Simulation summary

[the study of a defect (r2SCAN, against HSE06's band edges)] AsBe2P3Sn2 (C2, monoclinic), In_Sn center: defect formation energy (DFE) with EF at the center of the band gap, under defect-favoring growth conditions = 0.21 eV, defect formation energy at mid-gap on the lowest-energy site under the most favorable growth conditions = 0.21 eV